reduced-density amorphous InGaZnO4 (ρ = 4.75 g cm⁻³), In atom (bonded to 6 O at 2.10 to 2.25 Å), defect-free, melt-quenched sample 6 / LAK on r2SCAN geometries (remark: such values missed their lab check, which had only other elements; a learned potential made the glass) / quadrupole coupling C_Q of ¹¹⁵In -157 MHz